We ran GW (G0W0@PBE) on PbSnBr₆ in P312, trigonal and found that its calculated bandgap is 3.21 eV.

We ran optB88-vdW on PtAgCuAl in Pmmm, orthorhombic (uniaxially strained by +1.6% along [010], zero transverse strain) and found that its calculated bandgap is 0.00 eV.

When ordered Ge₁.₅Si₁.₅N₄ in C2, monoclinic (+1.5% equibiaxial strain in (001)) is calculated with HSE06@PBE, the calculated bandgap is 4.24 eV.

We ran GW (G0W0@PBE) on BAlN2 in P-4m2 and found that its calculated bandgap is 4.47 eV.